Computed values

ωB97M-V/C-PCM//B3LYP-D4 run on hydrolysis of Si(OSiH3)2(OH)-NHSiH3 (a SiON cluster model) at the Si-N bond by liquid water, associative mechanism, in pure water, 3 extra water molecules treated explicitly (remark: this method missed its lab check; in ωB97M-V/SMD it lies below a neighboring minimum, so is no barrier from that side) finished: Gibbs energy of the second transition state relative to the separated reactants (H transfer, 25 °C) = 85.5 kJ/mol, Gibbs energy of the third transition state relative to the separated reactants (H transfer, 25 °C) = 85.3 kJ/mol, Gibbs energy of the fourth transition state relative to the separated reactants (Si-N breaks, 25 °C) = 24.0 kJ/mol
r²SCAN+rVV10 run on HF(ads) on bare monoclinic-phase HfO2(-111), coverage 0.76 per nm², reacted: split into F (on Hf) and H (on O), 1 F-H bond opened finished: nonlocal dispersion term of the adsorption energy = -0.13 eV
r²SCAN+rVV10 run on (Zn, Ti)-codoped w-AlN with Zn on 16.7% and Ti on 16.7% of cation sites, (0001) film, equibiaxial strain -3%, one SQS realization, cell contents Al32Zn8Ti8N48 (remark: not checked against measurements) finished: lattice constant a = 3.069 Å, lattice constant c = 5.145 Å
LAK on r²SCAN geometries run on amorphous Ga-Zn oxide (Ga:Zn = 5:1), Ga atom (neighbours O at 1.81, 1.87, 1.91 and 1.94 Å; nearest metal Ga at 3.11 Å; 2.3 Å from the defect) at interstitial H (charge 0; as H on metal; nearest metals Ga at 2.0 Å, Ga at 2.1 Å, Ga at 2.3 Å, Ga at 2.5 Å and Ga at 3.0 Å) (remark: a learned potential made the glass; this form is never the stable one in HSE06) finished: net s spin on the atom (in its PAW sphere) = -0.004 electrons, net p spin on the atom (in its PAW sphere) = -0.006 electrons, net d spin on the atom (in its PAW sphere) = 0.000 electrons
ωB97M(2)//PBE0-D3(BJ) run on gas-phase reaction HfCp2Cl2 + NH3 → HfCpCl2(NH2) + CpH (remark: not checked against measurements) finished: reaction enthalpy at 298 K = 80.2 kJ/mol
LAK on r²SCAN geometries run on amorphous indium gallium zinc oxide with an atomic ratio of In:Ga:Zn = 2:1:1, In atom (neighbours O at 2.07, 2.09, 2.10, 2.17 and 2.38 Å; nearest metal Ga at 3.17 Å; 2.52 Å from the defect) at an O vacancy (charge +1; the missing O was bonded to 2 In and 2 Zn; nearest metals Zn at 1.9 Å, Zn at 2.0 Å, In at 2.4 Å, In at 2.5 Å and Ga at 3.3 Å) (remark: not checked against measurements; a learned potential made the glass; it may ionize in a larger cell; the isotropic part lacks core polarization; this form is never the stable one in HSE06) finished: isotropic ¹¹⁵In hyperfine coupling = 163 MHz, principal ¹¹⁵In hyperfine value (smallest in size) = 161 MHz, principal ¹¹⁵In hyperfine value (middle in size) = 162 MHz, principal ¹¹⁵In hyperfine value (largest in size) = 165 MHz
r²SCAN+rVV10 run on Ir(111) with a quarter monolayer of O adsorbed at fcc hollows in a (2×2) pattern, surface Ir atom (bonded to O and 9 Ir, and to C of the adsorbate; 1.2 Å below the adsorbate-free surface's top heavy atom; one of 2 alike) beside reacted Mo(CO)6 (split into C5MoO5 (on Ir and O) and CO (on Ir)), adsorbate coverage of 0.98 per nm² (remark: other products may be lower) finished: bond length Ir-O = 2.06 Å, shortest bond length Ir-Ir = 2.67 Å, longest bond length Ir-Ir = 2.81 Å, bond length Ir-C (to the adsorbate) = 2.08 Å
r²SCAN+rVV10 run on hydroxylated MgO(111), with 13.1 bridging OH per nm², band of the Si-O stretch of O bonded to three Mg and Si (one mode per cell) at the reacting site after the step O-H* + SiMe3(NMe2) → O-SiMe3* + HNMe2, lateral cell size 0.9 nm² (remark: not checked against measurements; the product may have lower forms) finished: infrared intensity (per cell, field normal to the surface) = 140 km/mol
CCSD(T)//ωB97X-D3(BJ) run on VH(g) + e⁻ → V⁻(g) + H(g) (remark: not checked against measurements) finished: thermochemical threshold energy at 0 K = 1.98 eV
r²SCAN-D4//ωB97X-D3(BJ) run on gas-phase dissociation SnH2(NHMe2) → SnH(NHMe2) + H (remark: not checked against measurements) finished: bond dissociation energy at 0 K = 2.71 eV
DFT-HSE06 run on zinc-blende GaAs (F-43m), vacancy of Ga, charge -1, spin 1, about C3v symmetry, nucleus: Ga with 4 As at 2.46 to 2.48 Å, 2.46 Å from the atom with the most spin, mean of 6 alike (remark: probably depends on the cell's size) finished: net spin on the atom (in its Voronoi cell) = 0.024 electrons, net s spin on the atom (in its PAW sphere) = -0.001 electrons, net p spin on the atom (in its PAW sphere) = 0.014 electrons, net d spin on the atom (in its PAW sphere) = 0.007 electrons
PBEsol on HSE06 geometries run on SiO2 on 3C-SiC(001), mean line of the regular Si atoms inside the amorphous SiO2 in a stack (remark: one small model of the interface; the frozen core made Si's shifts 12% too large in test molecules) finished: standard deviation over atoms of the initial-state Si 2p shift = 0.20 eV
ωB97X-D3(BJ) run on vapor-phase exchange reaction of GaF3 with SiH3N(CH3)2 yielding Ga(N(CH3)2)F2 and SiH3F finished: Ga-F distance (reacting bond in the first reactant) = 1.73 Å, Ga-F Mayer bond order (reacting bond in the first reactant) = 1.06, Hirshfeld charge on the Ga in the first reactant = 0.83 e, Si-N distance (reacting bond in the second reactant) = 1.72 Å, Si-N Mayer bond order (reacting bond in the second reactant) = 1.11, Hirshfeld charge on the Si in the second reactant = 0.34 e
r²SCAN+rVV10//rev-vdW-DF2 run on reaction Ti(C6H6)* → Ti(cyclo[CCHCHCHCHCH])* + H* on Al-terminated γ-TiAl(110) (remark: the same calculation in rev-vdW-DF2 missed its lab check; the energy of spin polarization is rev-vdW-DF2's; the slab's lower magnetic state isn't used) finished: activation barrier from the adsorbed reactant = 1.90 eV
DFT-r2SCAN run on CuAl2 (I4/mcm), free-standing 1 nm diameter [100] nanowire, 33 atoms per repeat, as Al22Cu11, 300 K, current along the wire (remark: not checked against measurements; partly reconstructed from the ideal cut) finished: ballistic conductance = 4.14 G₀, ballistic conductance per cross-sectional area = 0.406 ×10¹⁵ S/m², ratio to the bulk's ballistic conductance per area = 0.437, ratio to the bulk's conductivity (at the same constant relaxation time) = 0.228
HSE06 ΔSCF on r²SCAN geometries run on melt-quenched amorphous InGaZnO4 (quench rate 270 K/ps), Zn atom (neighbours O at 1.99, 2.00 and 2.17 Å; H at 1.73 Å; nearest metal Zn at 2.72 Å; 1.73 Å from the defect) at an O vacancy holding one H (charge -1; as H on metal; the missing O was bonded to 2 In and 2 Zn; nearest metals Zn at 1.8 Å, In at 2.1 Å, Zn at 2.1 Å, In at 2.4 Å and Ga at 3.3 Å) (remark: not checked against measurements; a learned potential made the glass; it may ionize in a larger cell; metals trap two of the electrons, and in HSE06 such forms are almost never as stable as charge +1; without the cell's charged background, about 0.2 eV higher per unit of positive charge) finished: core-level Zn 2p binding-energy shift (relative to its element's mean in the defect-free film) = 0.19 eV
HSE06 on r²SCAN geometries run on additional magnesium atom in the amorphous Si3N4 matrix, charge: 0, configurational average over supercells (remark: not checked against measurements; a learned potential made the glass; the guest binds to a flaw of the glass in some cells) finished: barrier to migrate 10 Å from its lowest site = 3.73 eV
B3LYP-D4/C-PCM with no outer waters run on aqueous-phase [Co(NH3)4(H2O)2]2+, octahedral structure, 2S + 1 = 4 finished: shortest bond length from Co to ammonia = 2.159 Å, longest bond length from Co to ammonia = 2.166 Å, shortest bond length from Co to water = 2.212 Å, longest bond length from Co to water = 2.223 Å
B2GP-PLYP-D3(BJ)//ωB97X-D3(BJ) run on cleavage of the SiI2–I bond in gas-phase SiI3 (remark: not checked against measurements) finished: bond dissociation energy at 0 K = 1.63 eV
a collision-limit estimate on r²SCAN-D4//PBE0-D3(BJ) run on gas-phase reaction Si(nPr)F3 → SiF3 + nPr (remark: not checked against measurements) finished: log10 of an upper bound on the high-pressure rate constant in s⁻¹ (200 °C) = -21.8, log10 of an upper bound on the high-pressure rate constant in s⁻¹ (300 °C) = -14.5, log10 of an upper bound on the high-pressure rate constant in s⁻¹ (400 °C) = -9.4
RPBE on r²SCAN geometries run on aluminum nitride (AlN) (P6_3mc, no. 186), knocked-on nitrogen atom, wurtzite-type, 192-atom supercell at 0 K, one trajectory, recoil atom 4-fold coordinated by Al, launched with 20.6 eV along [-1 0.57 0.43 0.55], 33° from head-on with a bonding partner, Al atom 1.6 Å along the launch line and 1.0 Å off it (remark: not checked against measurements) finished: potential energy over the perfect crystal's (at the trajectory's highest frame) = 16.68 eV
rev-vdW-DF2 run on bond scission of adsorbed CHCHCHCHCHC that gives CCHCHCHCHC* and H* on rhodium (111) (remark: this method missed its lab check) finished: activation barrier from the adsorbed reactant = 0.36 eV
ωB97M-V//ωB97X-D3(BJ) run on the gas-phase dissociation CoCl2(PH3)⁻ → CoCl2⁻ + PH3 (remark: not checked against measurements) finished: dissociation energy at 0 K = 0.22 eV
transition-state theory on RPBE//r²SCAN+rVV10 run on (0001)-oriented β-Si3N4 covered by OH and NH species at respective areal densities of 6.0 and 6.0 per nm², etch step (*N)SiF3 + HF(g) + H2O(g) → *NH + H2O(g) + SiF4(g) (HF breaking the last Si-N back bond, with H2O as the proton's relay; once the site has reacted with 2 HF), periodic slab with a lateral area of 1.50 nm² (remark: r2SCAN+rVV10 missed its lab check on barriers; the surface is metastable, as it has a lower form) finished: log10 of the rate constant of crossing the barrier in s⁻¹ (from the adsorbed state, 25 °C) = -11.3, log10 of the rate constant of crossing the barrier in s⁻¹ (from the adsorbed state, 250 °C) = -1.5, log10 of the rate constant of crossing the barrier in s⁻¹ (from the adsorbed state, 600 °C) = 3.6
rev-vdW-DF2 run on Ni_4/1T-HfS2 (monolayer), minimum-energy configuration found, non-reacted with the surface (remark: the same calculation in r2SCAN+rVV10 missed its lab check) finished: binding energy per atom against isolated adatoms (positive if bound) = -0.37 eV, energy to detach one atom as an isolated adatom = -0.53 eV, energy per atom relative to the bulk metal = 0.80 eV, energy to split into adsorbed clusters of 2 and 2 atoms = 0.13 eV
RPBE//rev-vdW-DF2 run on surface reaction MoCl5_ads → MoCl4_ads + Cl_ads on Mo(110) with 10.7 × 10¹⁴ cm⁻² of preadsorbed O, simulation cell of 1.12 nm² in the surface plane (remark: the layer rearranges into a higher form than its reference, and a lower one may exist; it may split as it lands; the layer has a lower arrangement that the search missed; further bonds break past the saddle) finished: activation barrier from the adsorbed reactant = 0.65 eV
DFT-PBEsol run on copper (Cu) (Fm-3m, no. 225), non-close-packed step running along [11-2] on the (111) surface, unreconstructed, monatomic step, from vicinal (132), terrace width 5.0 Å (remark: such dipoles came out smaller than the few measured ones) finished: step dipole moment per period (positive if it lowers the work function) = 0.255 D
ωB97M-V/SMD//B3LYP-D4 with 12 explicit outer waters run on aqueous half-reaction [TiCl(H2O)5]³⁺ + e⁻ ⇌ [TiCl(H2O)5]²⁺ (remark: the method's mean absolute error on like measurements is 0.19 V) finished: standard reduction potential vs SHE = 0.88 V
r²SCAN + T-matrix and Boltzmann transport run on cubic BAs (F-43m), Ru on B's site, charge +1, no free-carrier scattering, 1e20 defects/cm³, 300 K, relaxation-time approximation (remark: this method missed its lab check on dopants that give free carriers) finished: phonon frequency (below which 50% of the heat is carried) = 4.4 THz, phonon mean free path (below which 50% of the heat is carried) = 200 nm
HSE06 + Boltzmann transport with a constant relaxation time run on Pt5InAs (P4/mmm), r2SCAN structure (remark: the same calculation in r2SCAN missed its lab check on Hall coefficients for a constant mean free path; a component's sign depends on the scattering that is assumed) finished: ordinary weak-field Hall coefficient at 295 K (negative if electron-like) (field along a) = 11.2 ×10⁻¹⁰ m³/C, ordinary weak-field Hall coefficient at 295 K (negative if electron-like) (field along c) = 0.183 ×10⁻¹⁰ m³/C, ordinary weak-field Hall coefficient at 295 K (negative if electron-like) (averaged over directions) = 7.50 ×10⁻¹⁰ m³/C
r²SCAN+rVV10 run on densified amorphous SiO2, one NH3 molecule, at one cell's lowest site, centred 1.84 Å from the nearest atom of the undisturbed glass, closest contact H to O 1.84 Å (remark: not checked against measurements; the glass is a bond-switching model) finished: solution energy (from the free gas, negative if bound) = -0.63 eV, zero-point correction to the solution energy = 0.18 eV
ωB97M-V//ωB97X-D3(BJ) run on gaseous SbH2(SiMe3), name: dihydrido(trimethylsilyl)antimony (remark: not checked against measurements; the ion is at best metastable) finished: adiabatic electron affinity = -0.51 eV, anion vertical detachment energy = 0.89 eV